crystal; space group; case; functional; remark; result; experiment
UMoC2; Pnma, orthorhombic; (0 0 1) surface plane, 11.0 Å film; PBEsol; -; surface formation energy 3.3 J/m^2; -
Ta2W; I4/mmm, tetragonal; (0 0 1) surface plane, 9.8 Å film; EAM (force field); -; surface formation energy 2.5 J/m^2; -
La6IrTe2; P31m; neutral Ir-on-Te antisite, 27-atom cell; PBEsol; -; DOS within ~0.4 eV of EF 1.138 states/eV per atom; -
Mg3Y3IrZn2; P-62m, hexagonal; -; optB88-vdW; doubtful: it includes the strain energy of another functional's geometry; ΔEf -0.4 eV per atom; -
FePdNi2N; P4/mmm, tetragonal; -; PBEsol+DMFT; -; "maximum dynamically screened moment of a d shell in the paramagnetic state 2.544 μ_B; largest equal-time local magnetic moment of any d shell 2.773 μ_B"; -
Hf2GaN; R3m, rhombohedral; (11-20) surface plane, 6.3 Å film; HSE06; doubtful: it includes the strain energy of another functional's geometry; surface formation energy 2.0 J/m^2; -
SrSnS3; R-3, rhombohedral; -; HSE06; -; V/N 26 Å³ per atom; -
FrAuSe; Cmcm, orthorhombic; -; optB86b-vdW; doubtful: it includes the strain energy of another functional's geometry; ΔEf -0.7 eV per atom; -
CrBr2; P4_2/mnm, tetragonal; (0 0 1) surface plane, 5.6 Å film; HISS; -; ionization potential (IP) 7.4 eV; -
Hf3Co2Zn3; P31m, trigonal; neutral vacant Zn site (Va(Zn)), 24-atom cell, from the pure elements; TM; doubtful: it includes the strain energy of another functional's geometry; formation enthalpy 2.1 eV; -
Ta2O5; Cmmm, orthorhombic; Ag-for-Ta substitution (Ag(Ta)), 1 in 8; HSE06; -; "calculated max. energy gap near EF 1.781 eV; calculated occupied-unoccupied gap 0.090 eV"; undoped Ta2O5 (phase not stated): band gap = 3.9 eV
Mn4GeS8; F-43m; -; r2SCAN; -; V/N 19 Å³ per atom; -